DFT results

crystal	space group	system	method	remark	result
TiAl2	Cmcm	(001) surface, 5.6 Å film	GGA-PBEsol	-	N(E) within ~0.2 eV of EF 0.778 states/eV per atom
1H-AlCaSi	-	-	GGA-PBEsol	-	N(E) within ~0.2 eV of EF 0.354 states/eV per atom; mean Fermi speed 6.491 10⁵ m/s
β-tin Si	-	-	DFT-LDA	-	N(E) within ~0.2 eV of EF 0.353 states/eV per atom; mean Fermi speed 12.61 10⁵ m/s
(001)-oriented marcasite-type CrSb2 surface	-	6.3 Å film	r2SCAN meta-GGA	not the ground state	N(E) within ~0.2 eV of EF 0.448 states/eV per atom; spin polarization near the Fermi level 24.22 %; maximum spin magnetic moment on a single atom 3.809 μB
As3I3Te2W4	Pm	2D slab, 1 layer	PBE+D3(BJ)	-	N(E) within ~0.2 eV of EF 0.457 states/eV per atom
CeOPRu	P4/nmm	-	GGA-PBE	doubtful	N(E) within ~0.2 eV of EF 1.068 states/eV per atom
TiWRu2	P4/mmm	(110) surface, 10.4 Å film	GGA-PBEsol	-	N(E) within ~0.2 eV of EF 0.961 states/eV per atom
CeGa2Al2	I4/mmm	(100) surface, 4.2 Å film	GGA-PBEsol	-	N(E) within ~0.2 eV of EF 1.812 states/eV per atom; spin polarization near the Fermi level 61.90 %; maximum spin magnetic moment on a single atom 0.887 μB
(11-20)-oriented GaGe2V surface	P3m1	4.1 Å film	GGA-PBE	-	N(E) within ~0.2 eV of EF 0.541 states/eV per atom
(11-20)-oriented CGeSi surface	P3m1	8.3 Å film	GGA-PBEsol	-	N(E) within ~0.2 eV of EF 0.325 states/eV per atom
(100)-oriented AsCsFe2Si surface	I4mm	3.7 Å film	GGA-PBE	-	N(E) within ~0.2 eV of EF 1.062 states/eV per atom; spin polarization near the Fermi level -23.03 %; maximum spin magnetic moment on a single atom 2.459 μB
La3Mg	-	(111)-cut slab, about 12 Å thick, with Y for the outermost La	GGA-PBEsol	doubtful	N(E) within ~0.2 eV of EF 1.668 states/eV per atom
(111)-oriented fluorite-type NiSi2 surface	-	18.9 Å film	GGA-PBEsol	-	N(E) within ~0.2 eV of EF 0.321 states/eV per atom
CoCu	P-6m2	-	GGA-PBE	-	N(E) within ~0.2 eV of EF 0.980 states/eV per atom; mean Fermi speed 3.289 10⁵ m/s; spin polarization near the Fermi level -66.01 %; maximum spin magnetic moment on a single atom 1.582 μB
PdPtSi2	Pmn21	-	DFT-LDA	-	N(E) within ~0.2 eV of EF 0.227 states/eV per atom
(11-20)-oriented AlZr surface	P-6m2	9.2 Å film	optB86b-vdW	-	N(E) within ~0.2 eV of EF 0.808 states/eV per atom
AuPdSn8	-	(010)-cut slab, about 12 Å thick (on the ordered crystal's own axes), with Bi for the outermost Sn	GGA-PBE	doubtful	N(E) within ~0.2 eV of EF 0.600 states/eV per atom
(100)-oriented CdLa2Rh2 surface	P4/mbm	11.4 Å film	GGA-PBEsol	-	N(E) within ~0.2 eV of EF 0.592 states/eV per atom
Ni2S2Tl	I4/mmm	-	r2SCAN meta-GGA	-	N(E) within ~0.2 eV of EF 0.866 states/eV per atom
(110)-oriented CaF2-type CoSi2 surface	-	3.8 Å film	GGA-PBE	-	N(E) within ~0.2 eV of EF 0.638 states/eV per atom
CeSi	Pnma	-	GGA-PBE	-	N(E) within ~0.2 eV of EF 2.901 states/eV per atom; spin polarization near the Fermi level 54.45 %; maximum spin magnetic moment on a single atom 0.665 μB
(001)-oriented Al5GaTi6 surface	C2/m	5.9 Å film	PW91	-	N(E) within ~0.2 eV of EF 1.248 states/eV per atom
(10-10)-oriented MoN2Ti surface	P-3m1	4.9 Å film	DFT-LDA	-	N(E) within ~0.2 eV of EF 0.529 states/eV per atom
AgAl2Cu	P-6m2	-	r²SCAN+SOC	-	N(E) within ~0.2 eV of EF 0.226 states/eV per atom; mean Fermi speed 8.979 10⁵ m/s